r²SCAN+rVV10 gives the ligand transfer F* + HI → I* + HF, which hands I to a top Si atom (originally bonded to 3 O and 1 F) on a-SiO$_{2}$ surface, F surface density 4.1 nm⁻² (lateral cell area of 1.45 nm²) (remark: one patch of a glass that a learned potential made; the surface is metastable, as it has a lower form) a Bader charge on the reacting Si atom in the transition state of 3.20 e, a Bader charge on the reacting F atom in the transition state of -0.79 e, a Bader charge on the reacting H atom in the transition state of 0.59 e and a Bader charge on the reacting I atom in the transition state of -0.46 e.